[LDA] two α-In2Se3-type In2S3 layers, the upper one fourfold side down and the lower one fourfold side up, sliding from AcBbA BcCaB to AcBbA CaAbC stacking, at -4% biaxial strain, sites lettered from the bottom, anions in capitals (remark: not checked against measurements): 2D elastic tensor component C11 of one layer = 104.7 N/m, 2D elastic tensor component C12 of one layer = 46.0 N/m
[LDA] sliding parallel MoSi2N4 bilayer, from AbBcBbA BcCaCcB to AbBcBbA CaAbAaC stacking, under a vertical pressure of 4 GPa, sites lettered from the bottom, anions in capitals (remark: not checked against measurements): 2D elastic tensor component C11 of one layer = 560.1 N/m, 2D elastic tensor component C12 of one layer = 168.8 N/m